DFT results

Task: estimate the DFT-r2SCAN result for a neutral Si vacancy in KSi in P-43n (site 24i at 0.06 0.43 0.68, Si-rich).
Answer: formation energy E_f 1.54 eV

Q: What does DFT-r2SCAN give for the neutral nitrogen vacancy in Ba2CaC6O6N6 in R-3 (in the nitrogen-rich limit)?
A: The formation energy E_f is 2.21 eV.

Q: What does DFT-r2SCAN give for a neutral Sn vacancy in SnTa2O6 in C2/c (Sn-rich)?
A: The formation energy E_f is 3.53 eV.

Q: What does DFT-r2SCAN give for the neutral nickel vacancy in CoNi3Si8 in Pm-3m (in the nickel-rich limit)?
A: The formation energy E_f is 2.84 eV.

Task: estimate the DFT-r2SCAN result for a neutral Ca vacancy in Ba2CaPd3O6 in Fmmm (Ca-rich).
Answer: formation energy E_f 6.90 eV

Q: What does DFT-r2SCAN give for the neutral scandium vacancy in Sc5Rh2In4 in Pbam (under Sc-rich growth conditions, 2a site at x = 0, y = 0, z = 0)?
A: The formation energy E_f is 1.72 eV.

Q: What does r²SCAN+rVV10 give for a neutral Se vacancy in Ge5Te4Se in I4/mmm (Se-rich) (remark: Another defect let the crystal relax to a form that is 18 meV per atom lower, so the crystal is unstable at 0 K, and these numbers are for the undistorted form)?
A: The formation energy E_f is 2.51 eV.

Task: estimate the r²SCAN+rVV10 result for the neutral selenium vacancy in VSe5 in Cmcm (8f site at (0, 0.43, 0.65), Se-rich conditions).
Answer: formation energy E_f 0.68 eV